Simulation summary

intermediate in the gas-phase ligand-exchange reaction TaHI4 + AlH3 → TaH2I3 + AlH2I, singlet spin state, old bonds retained alongside the new by ωB97M-V//ωB97X-D3(BJ) (remark: not checked against measurements) -> ΔH(298 K) relative to separated reactants -124.3 kJ/mol